Computed values

crystal & symmetry & method & unsigned quadrupole coupling constant (QCC) of Al [MHz] & highest nuclear quadrupole resonance frequency of aluminum [MHz] & Vzz at the P nucleus [×10²¹ V/m²] & phosphorus electric field gradient (EFG) asymmetry parameter \\
\hline
BiAl(PO₄)₂ & C2/m, monoclinic & DFT-r2SCAN & 10.3 & 3.09 & -1.92 & 0.27 \\